{"formula": "Sc4RhZn3", "sg": "Pmmm", "xc": "r2SCAN meta-GGA", "mean atomic volume [Å3/atom]": 18.0}
{"formula": "K2LiScBr6", "sg": "Fm-3m", "xc": "r2SCAN+rVV10", "mean atomic volume [Å3/atom]": 29.4}
{"formula": "GdCu2InO4", "sg": "P-3m1", "xc": "r2SCAN meta-GGA", "mean atomic volume [Å3/atom]": 14.9}
{"formula": "Sr2Ni6B", "sg": "Fm-3m", "xc": "r2SCAN meta-GGA", "mean atomic volume [Å3/atom]": 13.9}